1. Nb16CuPt in Cmmm, +2.4% biaxial strain in the (010) plane, other dimensions held: PBEsol DOS near EF (about ±0.4 eV) 1.032 states/eV per atom, strain energy per atom 23.94 meV/atom, average in-plane normal stress (+ tensile, − compressive) 8.744 GPa
2. CoIrNb2Ni8 in P-4m2, uniaxial strain ε = -1.6% along [100]: optPBE-vdW DOS near EF (about ±0.4 eV) 1.042 states/eV per atom, DOS spin polarization near EF -24.52 %, maximum local spin moment 1.409 Bohr magnetons